Computed values

Ge on Ga's site with added H near the interface of Al2O3 on GaN(0001), 3.5 Å deep in GaN, interface 1, Ga-face (0001) GaN/Al$_2$O$_3$ | TASK (remark: one site in one model; the passivant doesn't stay bonded at the defect; its depth differs with its charge; the same calculation in HSE06 missed its lab check) | ε(+2/0) − E$_{VBM}$, GaN 2.49 eV
reaction HfCpCl2* → HfCpCl* + Cl* on Si-terminated HfSi(210) (axes b < c < a) | harmonic transition-state theory on rev-vdW-DF2 (remark: this method missed its lab check on barriers) | log₁₀ of the forward rate constant k$_f$ (s⁻¹) at 200 °C 6.3 | log₁₀ of the forward rate constant k$_f$ (s⁻¹) at 300 °C 7.4 | log₁₀ of the forward rate constant k$_f$ (s⁻¹) at 400 °C 8.2
near-interfacial V_O defect with one F atom added, a-Al$_2$O$_3$ on a-SiO$_2$, in the amorphous Al$_2$O$_3$, 2.1 Å away from interface 1 | HSE06 (remark: one site in one model; a metastable level; includes a wider rearrangement of the stack; this method missed its lab check) | thermodynamic charge-state transition energy (0/-1) measured from the valence band top of amorphous Al$_2$O$_3$ 4.18 eV
pristine α-Al$_2$O$_3$(0001), ordered monolayer of the thiol C7H8S (R-SH → RS* + H*, R = benzyl, H* on a surface anion), 5.11 molecules/nm², 2 per cell | rev-vdW-DF2 (remark: this kind of calculation missed its lab check; such tilts were far too large) | average chain tilt angle with respect to the surface normal 10.5 deg
aqueous cleavage of the Sn-O bond of Sn(CH3)2(OH)-OSn(OH)2CH3 (a cluster model of a tin-oxo resist) by acid hydrolysis with H3O⁺, 3 more waters included explicitly, 1 mol dm⁻³ etchant, proceeds by hydrolysis | LC-ωPBE-D3(BJ)/SMD//B3LYP-D4 (remark: this method missed its lab check; the change with temperature is unreliable; rough, as its top isn't a saddle; the metal has fewer neighbors than in many solids, so may react far more easily than its film; the metal may hold too few waters; ωB97M-V's barriers on metals are below measured ones; forms with a further bridge, which can be much lower, were left out) | common logarithm of the transition-state theory (TST) rate per bond per second in 1 molar etchant at 80 °C 8.0 | common logarithm of the transition-state theory (TST) rate per bond per second in 1 molar etchant at 160 °C 9.1
rutile SnO$_2$, clean (110) surface, ordered monolayer of the phosphonic acid C12H11O3P (R-PO(OH)2 → RPO3H* + H*, R = biphenyl-4-yl, H* on a surface anion), 2.33 molecules/nm², 1 per cell | rev-vdW-DF2 (remark: this kind of calculation missed its lab check; sensitive to the slab's thickness; such changes were mostly too negative; protons moved, so the layer isn't quite the equation's product; may be far off, as the layer closes the slab's gap) | ΔWF upon coating (vacuum-level offset, band bending not included) -0.97 eV
rhombohedral BaTiO3 [R3m], Bi on Ti's site | DD-RSH-CAM | minimum Bi–O interatomic distance in charge state +1 2.05 angstrom | distance of the Bi atom from the lattice site, charge +1 0.17 angstrom | minimum Bi–O interatomic distance in charge state -1 2.22 angstrom | distance of the Bi atom from the lattice site, charge -1 0.12 angstrom
Al2O3 on Ge(001), Ge atom (bonded to 1 F at 1.77 Å, 1 O at 1.89 Å and 2 Ge at 2.45 to 2.54 Å; bonded to the added F; 0.1 Å into the amorphous Al2O3 from the interface) at a Ge dangling bond (backed by three Ge) with added F (charge 0; 0.4 Å into the amorphous Al2O3 from the interface) in a stack | r2SCAN ΔSCF on HSE06 geometries (remark: atoms' shifts narrowly missed their lab check; one small model of the interface; the defect has rebonded away from its first site; includes this model's interface dipole) | ΔBE(Ge 2p) vs. the interior mean of defect-free Ge 0.60 eV
amorphous Ga-Zn oxide (Ga:Zn = 1:2), Zn atom (bonded to 4 O at 1.97 to 2.06 Å), defect-free, quenched sample 3 | HSE06 on r2SCAN geometries (remark: such values missed their lab check; a learned potential made the glass) | QCC C_Q for Zn-67 17.3 MHz
bare Al(111), ordered monolayer of the phosphonic acid C18H39O3P (R-PO(OH)2 → RPO3* + H2, R = octadecyl), 4.84 molecules per nm², 1 per cell | BEEF-vdW on rev-vdW-DF2 geometries (remark: not checked against measurements; a thicker slab binds a little more weakly; the molecules pull a cation off the surface, and may etch it) | monolayer formation energy per molecule from the uncoated substrate and the vapor (negative values favorable) -4.73 eV
4H-SiC(0001) with each top-layer Si atom saturated by one H, one impact of a neutral 25 eV Ar atom, 0° incidence (along the normal), aimed 0.1 Å from the top Si atom, passing an H 1.5 Å above the top at 0.10 Å and an Si at the top at 0.10 Å, slab temperature 0 K, depths from the uppermost host atom, positive into the slab | r2SCAN molecular dynamics (remark: one trajectory, not a mean) | slab KE at t = 217.5 fs 6.04 eV | slab KE at t = 257.5 fs 4.13 eV
the transition state of the gas-phase ligand exchange ReF6 + AlH(CH3)2 → ReHF5 + Al(CH3)2F, doublet path, step 1 of 2 | ωB97X-D3(BJ) | imaginary frequency ν‡ (absolute value) 219 cm^-1 | Hirshfeld charge of the first reactant fragment 0.15 e | net spin population on the first reactant fragment 0.97
β-trisilicon tetranitride, Ge$_\text{Si}$–Ge$_\text{Si}$ complex, net magnetization 0 μB (q = 0), 1 μB (q = -1) | HSE06 (remark: one charge is never the lowest (negative U); the pair isn't bound at some charges; such values missed their lab check) | reorganisation energy λ for q = 0, starting at the q = -1 equilibrium geometry 1.70 eV | electron–phonon coupling strength (Huang–Rhys factor) in charge state 0, from the geometry of charge state -1 37 | effective harmonic phonon energy of the q = 0 potential energy curve in the 0/-1 configuration coordinate diagram 42 meV | effective harmonic phonon energy of the q = -1 potential energy curve in the 0/-1 configuration coordinate diagram 40 meV | emission FWHM at 0 K for hole capture in charge state -1 0.69 eV
WSi2 [I4/mmm], Sb migration by the interstitial mechanism | RPBE on r2SCAN geometries (remark: not checked against measurements) | migration energy in the (001) plane 2.80 eV | upper bound on the 3D migration barrier 3.74 eV
a 4-atom Fe cluster on Rh(111), lowest form found, unreacted with the surface | PBEsol (remark: the same calculation in r2SCAN+rVV10 missed its lab check) | binding energy per atom relative to isolated adatoms (positive = bound) 0.26 eV | energy to remove one atom from the cluster as an isolated adatom 0.41 eV | energy per atom relative to the bulk metal 0.70 eV | binding energy per atom relative to free atoms (positive = bound) 4.95 eV | fragmentation energy into adsorbed clusters of 2 and 2 atoms 0.77 eV
bare tetragonal SrTiO3(001), TiO2-ended, ordered monolayer of the phosphonic acid C8H19O3P (R-PO(OH)2 → RPO3H* + H*, R = octyl, H* on a surface anion), 4.95 molecules/nm², 3 per cell | rev-vdW-DF2 (remark: this kind of calculation missed its lab check; such tilts were far too large; a proton has passed between the heads, so the equation gives their average form) | average chain tilt angle with respect to the surface normal 28.3 deg
platinum (Pt) [Fm-3m], isolated 0.68 nm thick (111) slab, thickness: 3 atomic layers, top-side adsorbate: ordered Cl at 7.5 atoms/nm², temperature: 300 K, transport direction: [10-1] | RPBE on rescaled PBEsol geometries (remark: not checked against measurements; the adsorbed atoms are so close that they probably repel and overlap) | ballistic conductance divided by width (G$_b$/W) 12.5 G₀/nm | area-normalized ballistic conductance 1.40 ×10¹⁵ S/m² | ballistic conductance per unit area relative to bulk 0.696 | σ/σ$_{bulk}$ in the constant relaxation time approximation with τ = τ$_{bulk}$ 0.554 | ballistic conductance normalized to the clean-film value in the same crystallographic direction 0.773
α-germanium, Pt$_\text{Ge}$, at the measured lattice, charge +1, spin 1/2, about C3v symmetry, nucleus: Pt with 4 Ge at 2.41 Å, part of the defect and with the most spin | DD-PBE0 on HSE06 geometries (remark: transition-metal guests' couplings missed their lab check; sensitive to the k-mesh; much of the isotropic part may be the PAW potential's error; rough, as it's sensitive to the k-mesh; the orbital term is left out, and may be large) | isotropic hyperfine interaction a$_{iso}$ with platinum-195 -149 MHz
gas-phase protolysis MoH2Cp2 + HN(CH3)2 → MoH(N(CH3)2)Cp2 + H2 | ωB97M-V//ωB97X-D3(BJ) (remark: this method missed its lab check on transition metals' reaction enthalpies) | H(products) − H(reactants) at 298 K 53.7 kJ mol⁻¹ | Gibbs free energy of the products relative to the reactants at 100 °C and 1 bar 72.6 kJ mol⁻¹ | Gibbs free energy of the products relative to the reactants at 200 °C and 1 bar 77.3 kJ mol⁻¹ | Gibbs free energy of the products relative to the reactants at 300 °C and 1 bar 81.7 kJ mol⁻¹ | Gibbs free energy of the products relative to the reactants at 400 °C and 1 bar 85.8 kJ mol⁻¹
interstitial boron near the interface between amorphous SiO$_2$ and the underlying amorphous InGaZnO$_4$, within amorphous SiO$_2$, 0.6 Å off interface 2, attached to 3 O in charge state q = +3, to 3 O in charge state q = +1 | HISS (remark: one site in one model; one charge is only metastable; includes a wider rearrangement of the stack; the defect moves or rebonds away from this site; not converged with the cell's size; an unsure charge correction; the same calculation in HSE06 missed its lab check) | thermodynamic charge-state transition energy (+3/+2) measured from the valence band top of amorphous InGaZnO$_4$ 5.42 eV | thermodynamic charge-state transition energy (+3/+1) measured from the valence band top of amorphous InGaZnO$_4$ 3.88 eV
zircon-type ZrSiO$_4$, N$_\text{O}$–N$_\text{O}$ complex, energetically preferred configuration in each charge state | HSE06 (remark: the pair may not be bound; not checked against measurements) | V$_{rel}$ (q = -2, E$_F$ = VBM) 7.7 Å^3 | relaxation volume for q = -2, E$_F$ at the CBM -1.1 Å^3 | change in formation energy per unit tensile biaxial strain in the (001) plane for charge state -2 with the Fermi level at the valence band maximum -102 meV/% | ∂E$_{form}$/∂ε for [100] uniaxial loading with free lateral relaxation, tensile strain positive, charge -2, Fermi energy at the VBM -49 meV/%
(111)-oriented CaF$_2$ surface, reaction Ca(C2H5)* + F* + Zn(C2H5)2(g) → Ca(C2H5)2* + ZnF(C2H5)(g) at a top Ca atom (originally bonded to 7 F), 1.52 nm^2 surface supercell | HSE06-D3(BJ)//r2SCAN+rVV10 (remark: not checked against measurements) | ΔE$_{uptake}$ of the ligand 1.97 eV
CH3OH adsorbed on Ru(10-15) precovered with 8.9 O per nm², 1.35 nm² cell | RPBE//rev-vdW-DF2 (remark: the same calculation in rev-vdW-DF2 missed its lab check on clean surfaces; the search may have missed a lower arrangement of the layer) | E$_{ads}$ (negative if bound) -0.37 eV | change in adsorbate binding energy from the clean surface (positive = weakened, negative = strengthened) 0.04 eV
OH-terminated m-HfO$_2$(-111) (terminal OH: 2.3 nm⁻², bridging OH: 2.3 nm⁻²), Cl atom (bonded to Hf, and to Hf of the surface) of intact adsorbed HfCp2Cl2, 0.76 nm⁻² coverage | PBEsol ΔSCF on r2SCAN+rVV10 geometries (remark: its lab check passed, but had no case like this) | Cl 2p3/2 BE (vs. E$_{vac}$ of the adsorbate-free surface, one-point calibration to experiment) 203.47 eV